Simulation summary

Pb1 Se3 Ti1 (Amm2) was studied in hybrid DFT (HSE06), where its calculated smallest direct gap equals 1.329 eV. Within rev-vdW-DF2, Mn1 Pt3 Se8 (C2/m) is found to have a volume of 20.5 Å³ per atom.